Calculated properties

K3Ag3Ta2S8 [#15] by hybrid DFT (HSE06) → calculated band gap 3.21 eV
Pd3Sn2Se2 [#166] by hybrid DFT (HSE06) → calculated band gap 0.00 eV
FeGa2O4 [I41/amd] by hybrid DFT (HSE06) → calculated band gap 1.92 eV
CaMg14FeO16 [#123] by r2SCAN+U → calculated band gap 3.35 eV
Pb4O(PO4)2 [#14] by hybrid DFT (HSE06) → calculated band gap 4.41 eV
NiGe2 [#12] by DFT (r2SCAN) → calculated band gap 0.00 eV
LaYb4O(BO3)3 [#8] by hybrid DFT (HSE06) → calculated band gap 1.57 eV
ordered Cd0.75Zn0.25Se [#215] by hybrid DFT (HSE06) → calculated band gap 1.70 eV
CoInSn [#70] by hybrid DFT (HSE06) → calculated band gap 0.00 eV
CsAuBi2 [#10] by r2SCAN+rVV10 → calculated band gap 0.00 eV
Sr4Cu2Fe3O8Se2 [I4/mmm] by hybrid DFT (HSE06) → calculated band gap 0.00 eV
UNi2As2 [#129] by hybrid DFT (HSE06) → calculated band gap 0.00 eV
CeHgSbO [#129] by hybrid DFT (HSE06) → calculated band gap 0.45 eV
KCoTeO6 [#149] by hybrid DFT (HSE06) → calculated band gap 2.18 eV
C30H40CoN6 [#2] by hybrid DFT (HSE06) → calculated band gap 3.77 eV
Na3Nd3ZrSe8 [#166] by hybrid DFT (HSE06) (remark: 4f levels left out) → calculated band gap 2.12 eV